GeSiCSn [P3m1], neutral Ge vacancy, 36-atom cell, from the pure elements
functional: DFT-PBE
ΔEf: 1.8 eV

rhombohedral ZnCdSSe(11-20) [R3m], 6.1 Å thick film
functional: PBE0@PBE
ionisation energy: 6.8 eV

RuNiSi2 [P21], (001) surface, 13.7 Å film
functional: DFT-PBEsol
surface energy: 2.1 J m⁻²

hexagonal-diamond Ge [P6_3/mmc], neutral H_i, supercell size: 36 atoms, reference: pure elements
functional: DFT-PBE
remark: doubtful: it includes the strain energy of another functional's geometry
ΔEf: 1.6 eV

Bi3SbSeTe5 [Cm]
functional: DFT (LDA)
mean atomic volume: 31 Å^3/atom

tetragonal MgTe3(100) [P-42_1m], 3.9 Å thick film
functional: DFT-HSE06
calculated band gap: 1.6 eV

body-centered cubic Mo, Ni_Mo, 1 out of 32
functional: DFT-PBE
density of states within about 0.4 eV of the Fermi energy: 0.728 states/eV per atom

monoclinic Mo4Se5S3 [Cm], two-dimensional structure, 1-layer slab
functional: r²SCAN+D3(BJ)
remark: doubtful
ionisation energy: 5.6 eV